Computed values

According to r2SCAN meta-GGA, Ti2Co2Sn [P4/mbm, No. 127] (remark: the magnetic order is undecided) has a total magnetic moment per atom of 0.07 μB/atom. At the GGA-PBE level, ordered CoTe1.5S7.5 [R3, No. 146] shows a total magnetic moment per atom of 0.00 μB/atom. At the r2SCAN meta-GGA level, Fe7P [Im-3m, No. 229] shows a total magnetic moment per atom of 2.32 μB/atom. At the r2SCAN meta-GGA level, Ca2Au2In [C2/c, No. 15] shows a total magnetic moment per atom of 0.00 μB/atom.